Formula; Space group; Theory; Result
monoclinic Cl2Ge3S2; No. 12; r2SCAN+rVV10; "minimum Ge–S interatomic distance 2.46 Å; minimum Ge–Cl interatomic distance 2.63 Å"
tetragonal GaNi5P; No. 123; r2SCAN; "minimum Ni–P interatomic distance 2.21 Å; minimum Ni–Ga interatomic distance 2.52 Å; nearest-neighbour Ni–Ni distance 2.52 Å"
monoclinic Ag2CuF6Sr; No. 14; r2SCAN+U; "minimum Cu–F interatomic distance 1.92 Å; minimum Ag–F interatomic distance 2.36 Å; minimum Sr–F interatomic distance 2.40 Å"
rhombohedral CuMn2NiSb2; No. 160; r2SCAN; "minimum Mn–Ni interatomic distance 2.52 Å; minimum Ni–Sb interatomic distance 2.56 Å; minimum Mn–Cu interatomic distance 2.61 Å"
tetragonal GePt9Sn2; No. 123; r2SCAN; "minimum Pt–Ge interatomic distance 2.77 Å; nearest-neighbour Pt–Pt distance 2.77 Å; minimum Pt–Sn interatomic distance 2.83 Å"
orthorhombic La3SiSn; No. 65; r2SCAN; "nearest-neighbour Si–Si distance 2.45 Å; nearest-neighbour Sn–Sn distance 3.03 Å; minimum La–Si interatomic distance 3.23 Å; minimum La–Sn interatomic distance 3.23 Å"
Ca7V3N9; P21/m; r2SCAN; "minimum V–N interatomic distance 1.76 Å; minimum Ca–N interatomic distance 2.32 Å"
hexagonal BaIr3Sn2; No. 191; r2SCAN; "minimum Ir–Sn interatomic distance 2.67 Å; minimum Ba–Sn interatomic distance 3.45 Å"